Simulation summary

Compound; Space group; Theory; Volume [A^3/atom]
Ga₂Zn₃Ba₄; C2/m; DFT (r2SCAN); 31.3
TaSe₄Cl₆; P1̄; r²SCAN+rVV10; 27.7